{"formula": "Ge₃HfSi₂N₈", "sg": "C2, no. 5", "xc": "LAK", "me* [m0]": 0.40}
{"formula": "Ge4SOSeTe", "sg": "Pm", "xc": "rVV10", "maximum zone-centre phonon frequency ω_max of the modelled cell [cm-1]": 469.3}
{"formula": "Ti₂CrN₃", "sg": "C2/m, no. 12", "xc": "DFT (LDA)", "computed band gap [eV]": 0.00}
{"formula": "pyrite-type CuS₂ (001)", "case": "d_slab = 8.6 Å", "xc": "DFT (r2SCAN)", "average DOS within approximately ±0.2 eV of the Fermi level [states/eV per atom]": 0.628}
{"formula": "GaHg", "sg": "P213", "case": "(001) surface, 8.6 Å film", "xc": "PET-OMat-S (machine-learned potential)", "γ_surf [J/m²]": 0.13}
{"formula": "Rh2O3(II)-type Al₂O₃ (100)", "case": "d_slab = 3.5 Å", "xc": "hybrid DFT (HSE06)", "computed band gap [eV]": 4.62, "expt.": "bulk Al2O3 (phase not stated): band gap = 8.8 eV"}
{"formula": "hcp Ni", "sg": "P63/mmc", "case": "(0001) surface, 8.0 Å film", "xc": "DFT (r2SCAN)", "remark": "doubtful: it includes the strain energy of another functional's geometry", "γ_surf [J/m²]": 1.97, "expt.": "Ni (Fm-3m): mean surface energy = 1.73 J/m²"}
{"formula": "HfZrSi2", "sg": "Pmc21", "xc": "PW91", "average DOS within approximately ±0.4 eV of the Fermi level [states/eV per atom]": 0.290}
{"formula": "TiTaSi₄", "sg": "F222, no. 22", "case": "Nb atom occupying a Ti lattice site, substituted fraction x = 1/6", "xc": "DFT-PBE", "substitutional energy [eV]": 0.20}
{"formula": "L11 NiCu (11-20)", "sg": "R-3m, no. 166", "case": "d_slab = 7.4 Å", "xc": "RPBE", "average DOS within approximately ±0.2 eV of the Fermi level [states/eV per atom]": 0.982}
{"formula": "Mo2SSe2Te", "sg": "P3m1", "xc": "PBE+D3(BJ)", "computed largest Eg near the Fermi energy [eV]": 0.360, "computed gap between the highest occupied and lowest unoccupied levels [eV]": 0.360}
{"formula": "hcp Al", "sg": "P6₃/mmc, no. 194", "case": "neutral interstitial H, 48-atom supercell", "xc": "DFT (LDA)", "remark": "doubtful", "average DOS within approximately ±0.4 eV of the Fermi level [states/eV per atom]": 0.435}
{"formula": "WSTe", "sg": "R3m, no. 160", "case": "two-dimensional crystal, 2L", "xc": "DFT (r2SCAN)", "computed band gap [eV]": 0.19}
{"formula": "In₂AlP₂As", "sg": "Cm, no. 8", "xc": "PET-OMAD-S (machine-learned potential)", "Voigt–Reuss–Hill shear modulus [GPa]": 31.31, "modulus of elasticity (Hill average) [GPa]": 80.98, "maximum zone-centre phonon frequency ω_max of the modelled cell [cm-1]": 406.0}
{"formula": "ReGe₂ (100)", "sg": "C2/m, no. 12", "case": "d_slab = 8.0 Å", "xc": "DFT (r2SCAN)", "γ_surf [J/m²]": 1.70}
{"formula": "wurtzite HgS", "sg": "P63mc", "case": "(11-20) surface, 4.2 Å film", "xc": "DFT-PBEsol", "EA [eV]": 4.14}
{"formula": "SiGe₃N₄O₂", "sg": "P1, no. 1", "case": "neutral missing Ge atom (site 1 of 3), 30-atom supercell", "xc": "HSE06@PBE", "computed gap between the highest occupied and lowest unoccupied levels [eV]": 1.767, "total spin moment per cell [Bohr magnetons]": 4, "highest spin moment of any atom [Bohr magnetons]": 0.388}
{"formula": "ZrTaC₂", "sg": "P4/mmm, no. 123", "xc": "DFT (LDA)", "average DOS within approximately ±0.2 eV of the Fermi level [states/eV per atom]": 0.291, "mean carrier speed at the Fermi energy [10⁵ m/s]": 7.274}
{"formula": "t-PtBi₂", "case": "Pb atom occupying a Bi lattice site (site 1 of 3), 16.7% Pb doping", "xc": "DFT-PBE", "average DOS within approximately ±0.4 eV of the Fermi level [states/eV per atom]": 0.431}
{"formula": "Na₂CuAgCo₄O₈", "sg": "P-1, no. 2", "xc": "PET-OMAD-S (machine-learned potential)", "Voigt–Reuss–Hill shear modulus [GPa]": 46.36, "modulus of elasticity (Hill average) [GPa]": 124.4, "maximum zone-centre phonon frequency ω_max of the modelled cell [cm-1]": 583.3, "mixing enthalpy with respect to C2/m NaAgCo₂O₄ and C2/m NaCuCo₂O₄ [meV per atom]": 9.187, "Poisson's ratio from the Hill-averaged bulk and shear moduli": 0.342, "polycrystalline longitudinal sound velocity [km/s]": 5.539}
{"formula": "Hf₂Ta₂S₄Te₃Se", "case": "two-dimensional crystal", "xc": "DFT-PBE", "remark": "doubtful", "average DOS within approximately ±0.4 eV of the Fermi level [states/eV per atom]": 0.415}
{"formula": "Cd₄As₂S (11-20)", "sg": "P3m1, no. 156", "case": "d_slab = 11.1 Å", "xc": "DFT (r2SCAN)", "ionization potential [eV]": 5.09}
{"formula": "Hf₂SSeTe₂", "sg": "Cm, no. 8", "case": "I atom occupying a S lattice site (site 2 of 2), substituted fraction x = 1/4", "xc": "PBE+D3(BJ)", "average DOS within approximately ±0.4 eV of the Fermi level [states/eV per atom]": 0.241}
{"formula": "ScTlS₂ (11-20)", "sg": "P6₃/mmc, no. 194", "case": "d_slab = 9.3 Å", "xc": "DFT-PBEsol", "ionization potential [eV]": 4.34}